optB88-vdW//r²SCAN+rVV10 run on non-crystalline SiO2 with 4.1 surface OH groups per square nanometer, reaction O-H* + Ru(chd)(CO)3 → O-Ru(CO)3(chd·H)* (Ru(chd)(CO)3 = tricarbonyl(1,3-cyclohexadiene)ruthenium) at a full inhibitor layer of trimethoxy(propyl)silane (bound by Si(nPr)(OMe)3 + H* → SiC5H13O2* + CH4O; 2.8 per nm²), simulation cell cross-section 1.45 nm² (remark: not checked against measurements; from a constrained structure, not a true saddle; one patch of a glass that a learned potential made; the slab has a lower form) finished: transition-state energy (relative to the separated reactants) = 5.18 eV, activation barrier (from the adsorbed state) = 5.96 eV, shift of the transition-state energy by the inhibitor (inhibited less uninhibited surface, each at its best site) = 5.52 eV
optB88-vdW//r²SCAN+rVV10 run on bare TiN(100), reaction Mo(C6H6)2 → C12H11Mo* + H* (by C-H scission, on the surface's metal atoms) at a full inhibitor layer of aniline (bound by aniline → C6H6N* + ½ H2; 4.5 per nm²), 1.78 nm² cell (remark: not checked against measurements; a spectator ligand has slipped on or left its metal; a structure isn't fully relaxed) finished: transition-state energy (relative to the separated reactants) = 3.54 eV, shift of the transition-state energy by the inhibitor (inhibited less uninhibited surface, each at its best site) = 3.22 eV
r²SCAN+rVV10 run on amorphous Si3N4, surface groups: 4.3 NH2/nm² + 4.3 NH/nm², reaction N-H* + MoO2Cl2 → N-MoO2Cl* + HCl at a full inhibitor layer of pivalic acid (bound by tBuCOOH + NH2* → C5H9O2* + NH3; 3.4 per nm²), less one molecule per cell,, simulation cell cross-section 1.16 nm² (remark: not checked against measurements; its edge-sharing tetrahedra may be unusually reactive; one patch of a glass that a learned potential made; the slab has a lower form) finished: transition-state energy (relative to the separated reactants) = 0.36 eV, activation barrier (from the adsorbed state) = 1.40 eV, reaction energy (from the separated reactants to the adsorbed products) = 0.16 eV, reaction energy (from the separated reactants to the separated products) = 0.19 eV
r²SCAN+rVV10 run on bare Cu(111) surface, reaction [C5H7O2]* + Zr(NMe2)4 → NMe2* + [C5H7O2]Zr(NMe2)3* (Zr(NMe2)4 = tetrakis(dimethylamido)zirconium) at a full inhibitor layer of acetylacetone (enol) (bound by Hacac → C5H7O2* + ½ H2; 2.7 per nm²), simulation cell cross-section 1.48 nm² (remark: not checked against measurements; from a constrained structure, not a true saddle) finished: transition-state energy (relative to the separated reactants) = -0.37 eV, activation barrier (from the adsorbed state) = 0.33 eV
r²SCAN+rVV10 run on non-crystalline Al2O3 with 7.2 surface OH groups per square nanometer, reaction O-[C3H9Si]* + GaMe3 → O-GaMe2* + [C3H9Si]Me (GaMe3 = trimethylgallium) at a full inhibitor layer of (dimethylamino)trimethylsilane (bound by SiMe3(NMe2) + H* → SiC3H9* + C2H7N; 2.7 per nm²), less one molecule per cell,, simulation cell cross-section 1.11 nm² (remark: not checked against measurements; an unconfirmed saddle; one patch of a glass that a learned potential made; the slab has a lower form) finished: transition-state energy (relative to the separated reactants) = 1.00 eV, activation barrier (from the adsorbed state) = 2.29 eV
r²SCAN+rVV10 run on bare W(110) surface, reaction Hf(NO3)4 → HfN4O12* (with its ring open) at a full inhibitor layer of bis(dimethylamino)dimethylsilane (bound by SiMe2(NMe2)2 → SiC4H12N* + C2H6N*; 1.3 per nm²), simulation cell cross-section 1.48 nm² (remark: not checked against measurements) finished: transition-state energy (relative to the separated reactants) = -2.81 eV
rev-vdW-DF2//r²SCAN+rVV10 run on bare Ru(0001) surface, reaction Hf(NMe2)4 → C8H23HfN4* + H* (by C-H scission; Hf(NMe2)4 = tetrakis(dimethylamido)hafnium) at a full inhibitor layer of aniline (bound by aniline → C6H6N* + ½ H2; 1.9 per nm²), simulation cell cross-section 1.57 nm² (remark: not checked against measurements) finished: transition-state energy (relative to the separated reactants) = -0.48 eV, activation barrier (from the adsorbed state) = 0.41 eV, shift of the transition-state energy by the inhibitor (inhibited less uninhibited surface, each at its best site) = 2.36 eV, reaction energy (from the separated reactants to the adsorbed products) = -0.88 eV
rev-vdW-DF2//r²SCAN+rVV10 run on bare Mo(110) surface, reaction Mo(CO)6 → Mo(CO)5* + CO* at a full inhibitor layer of bis(dimethylamino)dimethylsilane (bound by SiMe2(NMe2)2 → SiC6H17N2* + ½ H2; 2.0 per nm²), simulation cell cross-section 1.54 nm² (remark: not checked against measurements; from a constrained structure, not a true saddle; the inhibitors move aside, over an unknown barrier; the top may be a constrained point on the way into the layer) finished: transition-state energy (relative to the separated reactants) = 0.55 eV, shift of the transition-state energy by the inhibitor (inhibited less uninhibited surface, each at its best site) = 5.17 eV
rev-vdW-DF2//r²SCAN+rVV10 run on non-crystalline TiO2 with 4.1 surface OH groups per square nanometer, reaction [C5H7O2]* + Ru(tmm)(CO)3 → [C5H7O2]Ru(tmm)(CO)2* + CO (Ru(tmm)(CO)3 = tricarbonyl(trimethylenemethane)ruthenium) at a full inhibitor layer of acetylacetone (enol) (bound by Hacac + OH* → C5H7O2* + H2O; 2.0 per nm²), less one molecule per cell,, simulation cell cross-section 1.46 nm² (remark: not checked against measurements; an unconfirmed saddle; one patch of a glass that a learned potential made) finished: transition-state energy (relative to the separated reactants) = 1.40 eV, activation barrier (from the adsorbed state) = 2.02 eV
optB88-vdW//r²SCAN+rVV10 run on Cu2O(100) model of the Cu native oxide, with 5.6 bridging OH sites per nm², reaction O-H* + Ru(tmm)(CO)3 → O-Ru(CO)3(tmm·H)* (Ru(tmm)(CO)3 = tricarbonyl(trimethylenemethane)ruthenium) at a full inhibitor layer of (dimethylamino)trimethylsilane (bound by SiMe3(NMe2) + H* → SiC3H9* + C2H7N; 2.8 per nm²), less one molecule per cell,, simulation cell cross-section 1.43 nm² (remark: not checked against measurements) finished: transition-state energy (relative to the separated reactants) = 0.46 eV, activation barrier (from the adsorbed state) = 1.36 eV, shift of the transition-state energy by the inhibitor (inhibited less uninhibited surface, each at its best site) = 0.29 eV, reaction energy (from the separated reactants to the adsorbed products) = -0.04 eV
optB88-vdW//r²SCAN+rVV10 run on amorphous MoO3 with 4.1 OH per nm² (a model of molybdenum's native oxide), reaction MoCl5 → MoCl4* + Cl* at a full inhibitor layer of ethanol (bound by EtOH + OH* → C2H5O* + H2O; 3.4 per nm²), less one molecule per cell,, 1.46 nm² cell (remark: not checked against measurements; from a constrained structure, not a true saddle; one patch of a glass that a learned potential made; the top may be a constrained point on the way into the layer) finished: transition-state energy (relative to the separated reactants) = -0.79 eV, shift of the transition-state energy by the inhibitor (inhibited less uninhibited surface, each at its best site) = 0.09 eV
r²SCAN+rVV10 run on clean a-HfO2 surface, reaction Hf(NMe2)4 → Hf(NMe2)3* + NMe2* (Hf(NMe2)4 = tetrakis(dimethylamido)hafnium), simulation cell cross-section 1.19 nm² (remark: this method missed its lab check on barriers; one patch of a glass that a learned potential made; other bonds change too) finished: transition-state energy (relative to the separated reactants) = -3.49 eV
r²SCAN on r²SCAN+rVV10 geometries run on amorphous SrTiO3, reaction Ti-O + H2O → Ti-OH + H-O of one molecule with one Ti-O bond, at one 1.96 Å bond picked for a low product, with the attacked Ti bonded to 5 O, and the leaving O to 2 Ti and 1 Sr at angles of 103° and 121° to the bond (remark: barely checked against measurements; a learned potential made the glass; other bonds change too; probably about 0.2 eV too low, to judge by coupled cluster on molecules; the search is unsure in glasses with a metal; the attacked bond doesn't fully break) finished: transition-state energy (relative to the free gas and the empty glass) = 0.67 eV, activation barrier (from the molecule's lowest state beside the bond) = 0.45 eV
r²SCAN+rVV10 run on hydrogenated amorphous silicon carbonitride (a-SiCN:H, 39 at.% H, Si36N22C28H54 cell), reaction Si-H + H2 → Si-H + H2 of one molecule with one Si-H bond, single typical site, bond length 1.5 Å, target Si coordination: 1 H, 1 N, 2 C, leaving H coordination: 1 Si (remark: barely checked against measurements; the glass is a bond-switching model; other bonds change too; probably about 0.2 eV too low, to judge by coupled cluster on molecules) finished: transition-state energy (relative to the free gas and the empty glass) = 2.54 eV, activation barrier (from the molecule's lowest state beside the bond) = 2.63 eV
r²SCAN+rVV10 run on clean C54-TiSi2(001) surface, reaction [C2H5O]* + HfCl4 → Cl* + [C2H5O]HfCl3 at a full inhibitor layer of ethanol (bound by EtOH → C2H5O* + H*; 5.1 per nm²), simulation cell cross-section 1.57 nm² (remark: not checked against measurements; the slab has a lower form) finished: transition-state energy (relative to the separated reactants) = 0.30 eV, activation barrier (from the adsorbed state) = 0.65 eV, reaction energy (from the separated reactants to the adsorbed products) = 0.26 eV, reaction energy (from the separated reactants to the separated products) = 0.25 eV
PBE0-D3(BJ) on r²SCAN+rVV10 geometries run on amorphous SiO2 with one OH group per six Si atoms (Si36O75H6 model), reaction Si-OH + NH3 → Si-NH2 + H2O of one molecule with one Si-OH bond, attack at Si with 4 O nearest neighbors, breaking a typical 1.61 Å bond to O, which has 1 H and 1 Si as neighbors and a bond angle of 125° (remark: barely checked against measurements; the glass is a bond-switching model; probably about 0.2 eV too low, to judge by coupled cluster on molecules) finished: transition-state energy (relative to the free gas and the empty glass) = 1.27 eV, activation barrier (from the molecule's lowest state beside the bond) = 1.38 eV